{"compound": "Zr2TiRuN4", "space_group": "P21/m", "system": "neutral Zr vacancy (site 2 of 2), 32-atom cell", "method": "HSEsol", "density of states within about 0.4 eV of the Fermi energy [states/eV per atom]": 0.154}
{"compound": "Y-In-Sn compound Y2In5Sn", "space_group": "Pbam, No. 55", "method": "WC", "density of states within about 0.4 eV of the Fermi energy [states/eV per atom]": 0.434}
{"compound": "Ti5O9", "space_group": "P-1", "system": "In substituting for Ti (site 1 of 6), 1 in 10", "method": "HSE", "density of states within about 0.4 eV of the Fermi energy [states/eV per atom]": 0.064, "electron spin polarization in an energy window around EF [%]": 69.17, "total spin magnetic moment of the cell [Bohr magnetons]": 3, "largest atomic spin magnetic moment [Bohr magnetons]": 0.525}
{"compound": "tantalum molybdenum sulfide (TaMo4S10)", "space_group": "Cm, No. 8", "method": "r2SCAN+D3(BJ)", "density of states within about 0.4 eV of the Fermi energy [states/eV per atom]": 0.216}
{"compound": "Zr-Pd-Ni-Al compound Zr2PdNi3Al2", "space_group": "P3m1, No. 156", "system": "substitutional tin on the aluminum site (Sn_{Al}) (next to 3 Ni and 3 Pd), 1 of 8 replaced", "method": "LDA", "density of states within about 0.4 eV of the Fermi energy [states/eV per atom]": 0.625}
{"compound": "HfTaSi2C4", "space_group": "P3m1", "system": "N substituting for C (next to 3 Hf and 1 Ta), 6.25% N", "method": "r2SCAN+SOC", "density of states within about 0.4 eV of the Fermi energy [states/eV per atom]": 0.222}
{"compound": "Ba-Zn-Sn compound BaZnSn2", "space_group": "C2/c, No. 15", "system": "substitutional copper on the zinc site (Cu_{Zn}), 1 of 8 replaced", "method": "r2SCAN+D3(BJ)", "density of states within about 0.4 eV of the Fermi energy [states/eV per atom]": 0.279}
{"compound": "B11 TiAu", "system": "substitutional yttrium on the titanium site (Y_{Ti}), 1 of 16 replaced", "method": "r²SCAN", "density of states within about 0.4 eV of the Fermi energy [states/eV per atom]": 0.585}
{"compound": "Y-Rh-Bi compound YRhBi2", "space_group": "P4/nmm, No. 129", "system": "neutral vacant yttrium site (Va_{Y}), 32-atom host supercell", "method": "HISS", "density of states within about 0.4 eV of the Fermi energy [states/eV per atom]": 0.490}
{"compound": "Ir-Pt-Ga compound Ir3PtGa4", "space_group": "P4/mmm, No. 123", "method": "r2SCAN+SOC", "density of states within about 0.4 eV of the Fermi energy [states/eV per atom]": 0.242}
{"compound": "Mo3WCr2Pd2N2", "space_group": "Fmmm, No. 69", "method": "OFR2", "density of states within about 0.4 eV of the Fermi energy [states/eV per atom]": 0.899, "electron spin polarization in an energy window around EF [%]": 7.24, "largest atomic spin magnetic moment [Bohr magnetons]": 2.009}
{"compound": "Ta3Nb4CN6", "space_group": "I4mm, No. 107", "method": "LDA", "density of states within about 0.4 eV of the Fermi energy [states/eV per atom]": 0.400}
{"compound": "Fe-Pt-Ni compound Fe2Pt4Ni3", "space_group": "C2/m, No. 12", "method": "r²SCAN", "density of states within about 0.4 eV of the Fermi energy [states/eV per atom]": 0.773, "electron spin polarization in an energy window around EF [%]": -58.24, "largest atomic spin magnetic moment [Bohr magnetons]": 3.287}
{"compound": "zirconium iron arsenide (Zr6FeAs2)", "space_group": "P31m, No. 157", "system": "substitutional gallium on the arsenic site (Ga_{As}), 1 of 6 replaced", "method": "GGA-PBEsol", "density of states within about 0.4 eV of the Fermi energy [states/eV per atom]": 0.947}
{"compound": "Mg4Hf3ZrRh4Ga4", "space_group": "P-43m, No. 215", "method": "GGA-PBEsol", "density of states within about 0.4 eV of the Fermi energy [states/eV per atom]": 0.441, "enthalpy of mixing ΔH_mix from the F-43m end members MgHfRhGa and MgZrRhGa [meV/atom]": -0.406}
{"compound": "magnesium indium vanadium oxide (MgIn2VO6)", "space_group": "R3, No. 146", "system": "neutral vacant oxygen site (Va_{O}) (4-fold site), 40-atom host supercell", "method": "r²SCAN", "remark": "doubtful: the cells may differ in a second way, such as a distortion that only some of them made, so their differences needn't come from the stated change", "density of states within about 0.4 eV of the Fermi energy [states/eV per atom]": 0.072}
{"compound": "Sr-Rh-Cu compound Sr3Rh2Cu", "space_group": "R-3c, No. 167", "method": "GGA-PBEsol", "density of states within about 0.4 eV of the Fermi energy [states/eV per atom]": 0.629}
{"compound": "NbW2S3Se3", "space_group": "P3m1, No. 156", "system": "substitutional antimony on the niobium site (Sb_{Nb}), 1 of 4 replaced", "method": "r2SCAN+rVV10", "density of states within about 0.4 eV of the Fermi energy [states/eV per atom]": 0.152}
{"compound": "niobium sulfide (NbS)", "space_group": "P-3m1, No. 164", "system": "substitutional vanadium on the niobium site, 1 of 18 replaced", "method": "r2SCAN+SOC", "density of states within about 0.4 eV of the Fermi energy [states/eV per atom]": 0.629}
{"compound": "MnFe4B2P", "space_group": "Fmmm, No. 69", "system": "substitutional nickel on the manganese site (Ni_{Mn}), 1 of 4 replaced", "method": "HSE", "density of states within about 0.4 eV of the Fermi energy [states/eV per atom]": 0.296, "electron spin polarization in an energy window around EF [%]": -31.62, "total spin magnetic moment of the cell [Bohr magnetons]": 46.59, "largest atomic spin magnetic moment [Bohr magnetons]": 3.049}
{"compound": "ordered Hf0.6Zr0.4N", "space_group": "I4/mmm, No. 139", "method": "r2SCAN+D3(BJ)", "density of states within about 0.4 eV of the Fermi energy [states/eV per atom]": 0.316}
{"compound": "Ba3GaO5", "space_group": "I4/mcm", "system": "neutral Ba vacancy (8-fold site), 36-atom cell", "method": "HSE", "density of states within about 0.4 eV of the Fermi energy [states/eV per atom]": 0.683}
{"compound": "Mn6Al11Tl", "space_group": "Amm2", "system": "middle pair", "method": "HSE03", "remark": "not the ground state", "density of states within about 0.4 eV of the Fermi energy [states/eV per atom]": 0.430, "electron spin polarization in an energy window around EF [%]": -25.72, "total spin magnetic moment of the cell [Bohr magnetons]": 38.11, "largest atomic spin magnetic moment [Bohr magnetons]": 3.720}
{"compound": "Fe-Ir compound FeIr2", "space_group": "P2_1/m, No. 11", "system": "neutral oxygen interstitial (O_{i}), 24-atom host supercell", "method": "GGA-PBEsol", "density of states within about 0.4 eV of the Fermi energy [states/eV per atom]": 1.061, "electron spin polarization in an energy window around EF [%]": -0.72, "total spin magnetic moment of the cell [Bohr magnetons]": 1.829, "largest atomic spin magnetic moment [Bohr magnetons]": 2.240}
{"compound": "La-Cu-Zn compound LaCu2Zn2", "space_group": "I4/mmm, No. 139", "system": "neutral vacant zinc site (Va_{Zn}), 25-atom host supercell", "method": "r²SCAN", "density of states within about 0.4 eV of the Fermi energy [states/eV per atom]": 0.576}
{"compound": "scandium gold selenide (Sc4AuSe3)", "space_group": "P2/c, No. 13", "system": "neutral hydrogen interstitial (H_{i}), 32-atom host supercell", "method": "r2SCAN+SOC", "density of states within about 0.4 eV of the Fermi energy [states/eV per atom]": 0.496}
{"compound": "La-Rh-Bi compound La2RhBi4", "space_group": "P-4m2, No. 115", "system": "substitutional silicon on the bismuth site (Si_{Bi}) (site 2 of 3), 1 of 16 replaced", "method": "GGA-PBEsol", "density of states within about 0.4 eV of the Fermi energy [states/eV per atom]": 0.721}
{"compound": "barium lanthanum antimonide (BaLa5Sb6)", "space_group": "C2/m, No. 12", "system": "substitutional hafnium on the lanthanum site (Hf_{La}) (site 3 of 3), 1 of 15 replaced", "method": "r²SCAN", "density of states within about 0.4 eV of the Fermi energy [states/eV per atom]": 0.393}
{"compound": "Mn-Ni-Zn compound MnNi3Zn2", "space_group": "P-3m1, No. 164", "system": "substitutional palladium on the nickel site (Pd_{Ni}) (next to 1 Mn and 7 Zn), 1 of 18 replaced", "method": "GGA-PBEsol", "density of states within about 0.4 eV of the Fermi energy [states/eV per atom]": 0.550, "electron spin polarization in an energy window around EF [%]": -18.31, "total spin magnetic moment of the cell [Bohr magnetons]": 26.31, "largest atomic spin magnetic moment [Bohr magnetons]": 3.281}
{"compound": "Au-Ag-In compound Au4AgIn", "space_group": "P2/m, No. 10", "method": "HISS", "density of states within about 0.4 eV of the Fermi energy [states/eV per atom]": 0.232}
{"compound": "TiMo7", "space_group": "P4/mmm", "method": "HSE", "density of states within about 0.4 eV of the Fermi energy [states/eV per atom]": 0.415}
{"compound": "Ca-Rh-Pt compound Ca6RhPt", "space_group": "P-31c, No. 163", "method": "HSE03", "density of states within about 0.4 eV of the Fermi energy [states/eV per atom]": 0.490}